[HSE06 hybrid DFT] cassiterite (tin(IV) oxide), defect pair of a nitrogen substitutional on oxygen and a vacancy on the oxygen sublattice, charge +2, spin 1/2, about C2v symmetry, nucleus: Sn with 4 O at 1.96 to 2.04 Å and 1 N at 2.07 Å, 2.07 Å from the atom with the most spin, mean of 2 alike: net spin on the atom (in its Voronoi cell) = -0.011 electrons, net s spin on the atom (in its PAW sphere) = -0.009 electrons, net p spin on the atom (in its PAW sphere) = -0.011 electrons, net d spin on the atom (in its PAW sphere) = 0.003 electrons, net f spin on the atom (in its PAW sphere) = 0.005 electrons
[HSE06 hybrid DFT] 4H-carborundum (No. 186), defect pair of a vacancy on the carbon sublattice and the hydrogen interstitial, 4H polytype, charge 0, spin 1/2, on the quasi-cubic site of C, about Cs symmetry, nucleus: Si with 1 H at 1.56 Å and 3 C at 1.86 to 1.88 Å, 3.26 Å from the atom with the most spin: net spin on the atom (in its Voronoi cell) = 0.118 electrons, net s spin on the atom (in its PAW sphere) = 0.018 electrons, net p spin on the atom (in its PAW sphere) = 0.066 electrons, net d spin on the atom (in its PAW sphere) = 0.004 electrons